Q: What does r²SCAN+U+rVV10 give for Li2NiO3 (C2/m)?
A: The shear modulus is 96 GPa and the Young's modulus is 233 GPa.

Task: estimate the DFT-r2SCAN result for Co5Ga2Mn (P4/mmm).
Answer: magnetic moment 1.28 μB/atom

Q: What does r²SCAN+D4 give for GeSi2As3 (Cm)?
A: The shear modulus is 25 GPa and the Young's modulus is 61 GPa.

Q: What does DFT-HSE06 give for AsHO3Si (Pnma)?
A: The calculated least direct gap is 6.17 eV.

Task: estimate the DFT-r2SCAN result for B3Ru2 (P63/mmc).
Answer: formation energy -0.36 eV/atom

Task: estimate the HSE06 with spin-orbit coupling where it matters, at 300 K result for Ba2O5Y2 (C2/m) (carriers: electrons).
Answer: density-of-states mass of the electrons in HSE06 1.13 mₑ

Task: estimate the r²SCAN+rVV10 result for BiSbSeBr (R-3m).
Answer: density 6.26 g/cm³, energy above competing phases 24 meV/atom and cohesive energy 2.83 eV/atom

Task: estimate the DFT-r2SCAN result for Al2Ca3Ge3 (Pnma).
Answer: bulk modulus 55 GPa

Task: estimate the DFT-r2SCAN result for a (11-20) slab of ordered ZnSe0.25S0.75 (R3m).
Answer: ionization potential 6.16 eV

Task: estimate the r²SCAN+rVV10 result for Au6In4K (P-6).
Answer: shear modulus 18 GPa and Young's modulus 51 GPa

Task: estimate the r²SCAN+rVV10 result for Bi3GeSe6 (Cmc21).
Answer: bulk modulus 42 GPa

Q: What does r²SCAN+rVV10 give for the neutral point defect V_Se in AlAsCdSe (R3m) (Se-rich conditions)?
A: The formation energy is 2.65 eV.